DFT results

| crystal | symmetry | case | method | remark | result |
|---|---|---|---|---|---|
| Si2CSn | P2/m | - | HSE06 | - | calculated band gap Eg 0.0 eV |
| tetragonal tungsten digermanide | #139 | (101) face, 6.1 Å thick | PBEsol | - | specific surface energy 1.8 J m-2 |
| In2GaP2As | Cm | neutral In vacancy (site 1 of 4), 36-atom cell | PBEsol | doubtful: it relaxed to a cell whose proportions differ from the given one's by over 8% | calculated largest energy gap near the Fermi level 0.431 eV; calculated highest occupied to lowest unoccupied eigenvalue gap 0.000 eV |
| tetragonal Sc-Rh-Ga compound Sc3RhGa2 | #123 | point defect Sc_Ga[0], 24-site supercell | r²SCAN | - | mean density of states in a window of roughly ±0.4 eV centred on EF 0.695 states/eV per atom |
| rhombohedral Sc2BiS (scandium bismuth sulfide) | #166 | (11-20) face, 7.6 Å thick | r²SCAN+SOC | - | specific surface energy 0.9 J m-2 |
| monoclinic GaSr2SbP | #11 | (100) face, 13.9 Å thick | PBEsol | - | mean density of states in a window of roughly ±0.2 eV centred on EF 0.343 states/eV per atom |
| PtPd2Te4Se2 | Cm | - | LAK | doubtful: the average over energy may be far from the value at the Fermi level itself, and can even change the other way | mean density of states in a window of roughly ±0.4 eV centred on EF 0.357 states/eV per atom |
| monoclinic NbMo2Pt2Si6 (niobium molybdenum platinum silicide) | #8 | - | PET-OMAD-S (machine-learned potential) | - | volume per atom 14 A^3/atom |
| orthorhombic Sc-Rh-Ga compound Sc5Rh6Ga | #71 | point defect V_Sc[0] (site 3 of 3), 24-site supercell | PBEsol | - | mean density of states in a window of roughly ±0.4 eV centred on EF 0.342 states/eV per atom |
| hexagonal GaTi4GeN2 | #187 | - | PBEsol | - | mean density of states in a window of roughly ±0.4 eV centred on EF 0.479 states/eV per atom |
| Ta3Nb4C2N5 | P3m1 | Si substituting for C (site 1 of 2), 25% Si | r²SCAN | - | mean density of states in a window of roughly ±0.4 eV centred on EF 0.360 states/eV per atom |
| orthorhombic USeTe | #62 | (110) face, 3.7 Å thick | PET-OMat-S (machine-learned potential) | - | specific surface energy 0.4 J m-2 |
| monoclinic In2BiSb3Te9 | #8 | - | vdW-DF-C09 | - | mean density of states in a window of roughly ±0.4 eV centred on EF 0.222 states/eV per atom |
| cubic Mg-Zr-Ir compound Mg3ZrIr4 | #229 | - | r²SCAN | - | lattice parameter a 6.281 Å |
| rhombohedral Ba-Rh-Zn compound BaRh2Zn | #160 | point defect V_Zn[0], 32-site supercell | BEEF-vdW | - | mean density of states in a window of roughly ±0.4 eV centred on EF 0.945 states/eV per atom |
| tetragonal Ba2Pd4ZnAs3 (barium palladium zinc arsenide) | #115 | - | HSE06 | - | mean density of states in a window of roughly ±0.4 eV centred on EF 0.378 states/eV per atom |
| Ba2NiO4 | I4/mmm | - | HSE06 | - | compression modulus 100 GPa |
| cubic W-Ru-Al compound WRu2Al | #225 | (110) face, 10.7 Å thick | r²SCAN | - | average nearest-neighbor distance 2.569 Å; slab thickness between the outermost nuclei 9.050 Å; shortest interatomic distance 2.477 Å |
| tetragonal La-Pt-Au-Al compound LaPtAuAl2 | #129 | (100) face, 8.7 Å thick | PBEsol | - | specific surface energy 1.3 J m-2 |
| CuCdAlTe3 | Cm | (010) surface, 6.5 Å film | SOGGA | - | ionisation energy 4.9 eV |
| tetragonal LaRh2GaGe (lanthanum rhodium gallium germanide) | #107 | point defect Zn_Ga, 1 out of 5 | PBEsol | - | mean density of states in a window of roughly ±0.4 eV centred on EF 0.505 states/eV per atom |
| LiSbS | P21/m | Bi substituting for S, 1 in 8 | PBEsol | - | calculated highest occupied to lowest unoccupied eigenvalue gap 0.000 eV |
| monoclinic Cs3Li2Br5 (cesium lithium bromide) | #8 | point defect Se_Br (3-fold site), 1 out of 15 | r²SCAN | - | calculated largest energy gap near the Fermi level 3.219 eV; calculated highest occupied to lowest unoccupied eigenvalue gap 0.931 eV |
| hexagonal ZrTa2AlC2 (zirconium tantalum aluminum carbide) | #194 | point defect V_C[0], 48-site supercell | HSE12s | doubtful: the average over energy may be far from the value at the Fermi level itself, and can even change the other way | mean density of states in a window of roughly ±0.4 eV centred on EF 0.237 states/eV per atom |
| MoPd5 | - | (10-10) film, about 8 Å thick ({11-20} on the underlying hexagonal axes), with Pt for the outermost Pd | WC | - | calculated band gap Eg 0.0 eV |
| monoclinic Mo3S2SeTe3 | #8 | sheet, 1L nanosheet | r²SCAN+rVV10 | - | heat of formation -0.5 eV/atom |
| Sr-Ni compound Sr2Ni3 | - | (100) film, ~8 Å thick | HSE06 | doubtful: the cells may be in different spin or electronic states, so their differences needn't come from the stated change | vacuum work function 2.7 eV |
| tetragonal ZnMg2BN3 | #139 | - | PBEsol | - | mean density of states in a window of roughly ±0.4 eV centred on EF 0.121 states/eV per atom; mixing energy relative to Mg3BN3 and Zn3BN3 in the P4/mmm structure -17.89 meV/atom |
| monoclinic Tl3SCl | #12 | point defect Ca_Tl (next to 3 S), 1 out of 18 | r²SCAN+rVV10 | - | lattice parameter a 12.09 Å; unit-cell edge length b 3.964 Å; cell parameter along the c axis 12.41 Å; ⟨dNN⟩ (dopant site, 3-fold coordination) 2.679 Å; relative change in volume per atom -1.193 % |
| hexagonal Sc2Ni12P7 (scandium nickel phosphide) | #174 | point defect V_P[0] (3-fold site), 42 atoms per supercell, pure elements as reference | PBEsol | - | formation enthalpy 1.9 eV |
| hexagonal Nb-Cu-Al compound Nb2CuAl3 | #194 | (10-10) face, 8.8 Å thick | mBEEF | - | calculated band gap Eg 0.0 eV |
| monoclinic Sc3AsTe3 | #11 | (010) face, 7.9 Å thick | MS-PBEl | doubtful: it includes the strain energy of another functional's geometry | specific surface energy 0.6 J m-2 |